Calculated properties

| compound | method | remark | E$_{m}$(Si_Cu–V_Cu) [eV] |
|---|---|---|---|
| Si diffusion in bulk Cu | GGA-PBEsol | the same calculation in r2SCAN missed its lab check | 0.73 |